isolated slab with 8 metal-atom layers built from bulk P21/c ZrO2 in the (001) orientation, with 2 H2O taken up on each face per 27 Å² cell | r²SCAN on r²SCAN+rVV10 geometries (remark: not checked against measurements) | total energy referenced to the bulk monoclinic (P21/c) crystal and isolated H2O molecules at T = 0 K: -19.7 meV per cation
a free-standing (111) film of 5 cation layers cut from monoclinic (P21/c) Hf0.5Zr0.5O2, Hf and Zr in alternate planes, with 4 H2O taken up on each face per 49 Å² cell | LDA on r²SCAN+rVV10 geometries (remark: not checked against measurements) | total energy referenced to the bulk monoclinic (P21/c) crystal and isolated H2O molecules at T = 0 K: -160.3 meV per cation